Computed values

When a Mo atom (in F4Mo; bonded to 4 F, and to 2 O of the surface) of reacted MoF6 (split into F4Mo (on Hf and O) and 2 × F (on Hf)) on pristine (001) facet of m-HfO2 (surface concentration Γ = 0.95 nm⁻²) is calculated with r2SCAN on r2SCAN+rVV10 geometries (remark: the surface is metastable, as it has a lower form; other products may be lower), the Q_Bader of Mo (ground state) is 2.97 e.
When gaseous CrO2(OH)(OiPr)⁻ (doublet, anion of: hydroxo(isopropoxo)dioxochromium) is calculated with ωB97X-D3(BJ), the Cr Hirshfeld charge is 0.64 e, the Hirshfeld charge of each terminal oxygen attached directly to the central chromium is -0.47 e, the Hirshfeld partial charge of the OH fragment is -0.33 e, the q_Hirshfeld(OiPr) is -0.38 e, the Hirshfeld spin population ρ_spin(Cr) is 0.99 and the Hirshfeld spin population on each terminal O atom bonded to the central Cr is -0.03.
When vacancy-mediated migration of Rh in TaN (tantalum mononitride) (P-6m2) (N sublattice, paired with V_N, rich limits at the elemental references or the onset of spontaneous vacancy formation, other compounds not considered) is calculated with r2SCAN (remark: this method missed its lab check; diffusion in real samples may be far faster), the Q with thermal equilibrium vacancies (Ta-rich limit) is 5.60 eV and the Q with thermal equilibrium vacancies (N-rich limit) is 8.26 eV.
When a S substitutional on Si in 4H-silicon carbide (4H polytype, charge -1, spin 1/2, on the quasi-cubic site of Si, about Cs symmetry, nucleus: C with 4 Si at 1.88 to 1.90 Å, 5.39 Å from the atom with the most spin, mean of 2 alike) is calculated with DD-PBE0 on HSE06 geometries, the ¹³C isotropic hyperfine parameter a_iso is 10.2 MHz, the ¹³C anisotropic hyperfine parameter b (A∥ = a + 2b) is 0.72 MHz and the net spin within the atom's Voronoi cell is 0.008 electrons.
We ran unimolecular rate theory on r2SCAN-D4//PBE0-D3(BJ) on gaseous Al(CH3CH(CH2)CH3)2(Me-amd) (10 Pa in 100 Pa of N2, Me-amd: N,N'-dimethylacetamidinate) (remark: the same calculation in ωB97M-V missed its lab check on main-group rates; faster routes may be missing) and found that its log10 of the summed rate of all one-step unimolecular decomposition pathways in s⁻¹ at 400 °C is -1.4.
We ran r2SCAN on an O atom (bonded to 1 In, 1 Ga and 1 Zn; 2.55 Å from the defect) at an O vacancy (charge 0; the missing O was bonded to 1 In, 1 Ga and 1 Zn; nearest metals Ga at 1.5 Å, In at 1.8 Å, Zn at 2.5 Å, Ga at 3.3 Å and Ga at 3.5 Å) in amorphous mixed oxide of indium, gallium and zinc in the atomic proportions 1:4:1 (remark: not checked against measurements; a learned potential made the glass; with the core hole its sign may differ) and found that its initial-state O 1s binding energy relative to the average for oxygen in the defect-free film is -0.33 eV and its initial-state O 1s core-level binding energy shift relative to the same atom in the defect-free structure is 0.10 eV.
When interstitial Cr in HfZrO4 (P21) (an ordered alloy) is calculated with r2SCAN with HSE06 band edges (remark: a lower state may be missing), the zero-phonon line energy E_ZPL for capture of a hole by the defect with charge +2 is 3.45 eV, the reorganisation energy λ for hole capture by a centre of charge +2 is 0.96 eV, the mean phonon energy of the q → q + 1 hole-capture transition with q = +2 is 63 meV, the lower-bound estimate of the Huang–Rhys parameter S for hole trapping in charge state +2 is 15.2, the classical barrier for nonradiative hole capture in charge state +2 is 1.60 eV and the full width at half maximum of the emission band at 300 K for hole capture at charge +2 is 0.63 eV.
We ran harmonic transition-state theory on r2SCAN+rVV10//rev-vdW-DF2 on NiCl2(ads) → NiCl(ads) + Cl(ads) over Cl-precovered (7.5 per nm²) Al/Ni-terminated NiAl(110) (lateral cell area: 0.94 nm²) (remark: the same calculation in rev-vdW-DF2 missed its lab check on clean surfaces' barriers; an adsorbed state may be short-lived; the saddle has no imaginary mode on a rigid slab; the layer rearranges into a higher form than its reference, and a lower one may exist) and found that its log10(k_1/s⁻¹), forward step, T = 200 °C is 8.5, its log10(k_1/s⁻¹), forward step, T = 300 °C is 9.3 and its log10(k_1/s⁻¹), forward step, T = 400 °C is 9.9.
We ran r2SCAN on a defect pair of a Si substitutional on La and a La vacancy defect in A-type lanthana (charge -2, C1 but nearly Cs symmetry, local vibrational mode: the highest of 5, mainly a stretch of O-Si) and found that its mode kinetic energy fraction on the defect Si is 0.47, its fractional contribution to the kinetic energy of the mode from one oxygen atom located 1.64 Å from the defect silicon is 0.37, its fractional contribution to the kinetic energy of the mode from one oxygen atom located 1.65 Å from the defect silicon is 0.11 and its polar angle θ of the displacement relative to c (defect Si) is 53 °.
We ran HSE06 on a vacant C site near the interface of SiO2 on 4H-SiC(1-100) (2.0 Å past interface 1 into 4H-SiC, position bonded to 4 silicon atoms) (remark: one site in one model; the defect moves or rebonds away from this site; includes a wider rearrangement of the stack; this method missed its lab check) and found that its defect effective U parameter centered on charge state +1 is 0.46 eV.
When the CH3Cl/Rh(100) adsorption system is calculated with RPBE//rev-vdW-DF2 (remark: the same calculation in rev-vdW-DF2 missed its lab check), the surface binding energy of the adsorbate, E_b (negative if bound) is -0.01 eV and the formation energy referenced to gas-phase CH4, HCl and H2 is 0.93 eV.
When the Si(CH3)2-O Si-O bond of the ring Si(CH3)2O(SiH2O)3 (a low-k organosilicate cluster model) cleaved by OH⁻ in water (plus 3 explicit H2O, etchant conc. 1 M, proceeding associatively) is calculated with ωB97M-V/SMD//B3LYP-D4 (remark: this method missed its lab check), the overall free-energy barrier ΔG‡ (25 °C, largest climb from the reactants or any earlier minimum) is 67.1 kJ mol⁻¹, the log10 of the Eyring rate constant per bond (s⁻¹) at 25 °C and 1 M etchant is 1.0 and the base-10 logarithm of the second-order rate constant per bond in L/(mol·s) from the Eyring equation at 25 °C and infinite dilution is 1.0.
When Pb on Ga's site in wurtzite GaN (P63mc) (charge 0, spin 1/2, about C3v symmetry, nucleus: Pb with 4 N at 2.23 to 2.25 Å, part of the defect, 2.25 Å from the atom with the most spin) is calculated with HSE06, the net spin within the atom's Voronoi cell is 0.190 electrons, the s-orbital spin population in the atom's PAW sphere is 0.195 electrons, the N_p↑ − N_p↓ in the atom's PAW sphere is -0.050 electrons and the integrated d spin density inside the atomic PAW sphere is 0.001 electrons.
We ran r2SCAN on Al incorporated on the Si sublattice where Si-terminated CoSi2(111) meets N-terminated WC-type TaN(0001) in a coincidence lattice (substitutional on Si (0.6 Å from the interface plane, one solute per 0.86 nm²), 7:12 commensurate cells, misorientation 10.9°, TaN strains -2.2% and -2.2%) (remark: not checked against measurements; an idealized interface, with no sites tried inside the TaN; a lower structure may exist; the clean interface may be only metastable) and found that its energy change on moving the solute from a substitutional site in bulk CoSi2 to the segregation site is -0.87 eV.
When a Zn atom (bonded to 5 O; 3.84 Å from the defect) at an O vacancy holding one H (charge +1; as H on metal; the missing O was bonded to 2 Ga and 2 Zn; nearest metals Zn at 1.7 Å, Ga at 1.9 Å, Ga at 2.3 Å, Zn at 2.4 Å and Ga at 3.4 Å) in amorphous mixed oxide of indium, gallium and zinc in the atomic proportions 1:3:2 is calculated with LAK on r2SCAN geometries (remark: such values missed their lab check; a learned potential made the glass), the electric quadrupole interaction constant C_Q(⁶⁷Zn) is -9.2 MHz.
We ran RPBE//r2SCAN+rVV10 on the etch step CH3F(g) → CH3 (on 1 O) + F (on 2 Ga), with the surface's Ga-O parted (CH3F breaking its C-F bond) on pristine β-Ga2O3(010) (1.37 nm² slab model) (remark: not checked against measurements; the surface is metastable, as it has a lower form) and found that its activation barrier relative to the adsorbed reactants is 1.49 eV, its relative TS energy (separated reactants = 0) is 1.28 eV and its reverse activation barrier is 2.73 eV.
We ran r2SCAN ΔSCF on r2SCAN+rVV10 geometries on an O atom (in C11H19O2; bonded to C, and to Cu of the surface; one of 2 alike) of reacted 2,2,6,6-tetramethyl-3,5-heptanedione (enol) (split into C11H19O2 (on Cu) and H (on O)) on bare Cu2O (111) substrate (surface concentration Γ = 0.81 nm⁻²) (remark: its lab check passed, but had no case like this; another termination may be more stable; the surface is metastable, as it has a lower form; includes a rearrangement of the slab; other products may be lower) and found that its initial-state part of BE(O 1s) − BE(substrate O 1s) is 0.04 eV.
We ran r2SCAN on PtAl2 (platinum dialuminide) (Fm-3m) (fluorite phase, relaxed tensile test along [100], constant confining pressure of 8 GPa, σ and ε referenced to the hydrostatically compressed crystal) (remark: past the first instability in r2SCAN) and found that its transverse strain along [010] at 10% tensile strain is -3.9 %, its transverse strain along [010] at 12.5% tensile strain is -4.9 %, its transverse strain along [010] at 15% tensile strain is -5.8 %, its transverse strain along [010] at 17.5% tensile strain is -6.6 %, its transverse strain along [010] at 20% tensile strain is -7.4 % and its transverse strain along [010] at 22.5% tensile strain is -8.1 %.
When an O atom (bonded to 3 In and 1 Ga; 2.67 Å from the defect) at interstitial H (charge -1; as a hydroxyl; nearest metals In at 2.6 Å, In at 2.6 Å, In at 3.0 Å, In at 3.0 Å and Ga at 3.2 Å) in amorphous InGaO_x (In/Ga = 3/1) is calculated with r2SCAN (remark: such values missed their lab check; a learned potential made the glass; it may ionize in a larger cell; metals trap two of the electrons, and in HSE06 such forms are almost never as stable as charge +1; includes a lasting rearrangement of the glass), the C_Q(¹⁷O) is 2.89 MHz and the EFG tensor asymmetry is 0.65.
When Se-for-anion substituted Pca21 HfO2, 1.56% of the anion sites (zero stress, Hf32O63Se supercell, single domain, axis 1 ∥ long axis, axis 3 ∥ P (fluorite reference)) is calculated with LDA (remark: not checked against measurements), the d33 is -2.7 pm/V, the d31 is -1.4 pm/V, the d32 is -1.9 pm/V, the d15 is -1.7 pm/V, the d24 is 8.1 pm/V and the thin-film piezoelectric coefficient d33,f along c, substrate-clamped is -3.89 pm/V.
When a ferroelectric Pca2_1 HfO2(111) film sandwiched between Ru(0001) electrodes under short-circuit conditions (6 cation planes thick, hcp Ru strained to fit the film, abrupt single-domain model, polarization counted from cubic fluorite, with 1/2 O removed for each outermost cation at its top interface, at the bottom electrode) is calculated with r2SCAN+rVV10 (remark: this method missed its lab check; includes any change in the interface's bonding), the change in electron barrier height on polarisation reversal (pointing away from the electrode minus towards it) is -0.31 eV and the λ_eff is -0.042 Å.
We ran r2SCAN on HSE06 geometries on a defect pair of Sn on a lattice site and a Ni interstitial in Si (silicon) (charge +1, spin 1/2, about Cs symmetry, nucleus: Si with 4 Si at 2.34 to 2.36 Å, 4.57 Å from the atom with the most spin, mean of 2 alike) (remark: sensitive to the k-mesh; the isotropic part lacks core polarization) and found that its ²⁹Si a_iso is -5.32 MHz and its b(²⁹Si) (A∥ = a + 2b) is -2.86 MHz.
When an extra Sn atom in amorphous Si4O5N2 (charge 0, mean over cells) is calculated with r2SCAN (remark: a learned potential made the glass), the q_Bader(Sn) at the migration saddle is 1.17 e, the total spin moment at the transition state (TS) of the hop is 0.0 μB, the nearest-neighbor distance of Sn at the transition state of migration is 2.12 Å and the E_strain(TS) of the amorphous host, migration is 4.80 eV.
When the breaking of the silicon–silicon bond in Si(OH)3-Si(GeH3)3 (a molecular model of SiGe) by the HF2⁻ ion in water (plus 3 explicit H2O, etchant conc. 1 M, proceeding associatively) is calculated with r2SCAN-D4/SMD//B3LYP-D4 (remark: this method missed its lab check), the ΔG of the reactant complex vs. separated reactants (25 °C) is 0.4 kJ mol⁻¹, the Gibbs free energy change at 25 °C from the separated reactants to transition state 1 (Si-F bond-forming step) is 47.1 kJ mol⁻¹, the Gibbs free energy at 25 °C of adduct intermediate Int1 referenced to the infinitely separated reactants is 17.0 kJ mol⁻¹, the free energy of intermediate 2, with the bond cleaved and a new group on the centre, relative to the isolated reactants at 25 °C is -5.4 kJ mol⁻¹, the Gibbs free energy change at 25 °C from the separated reactants to the third transition state (2 H transfers) is 8.5 kJ mol⁻¹ and the ΔG of the product complex vs. separated reactants (25 °C) is -92.4 kJ mol⁻¹.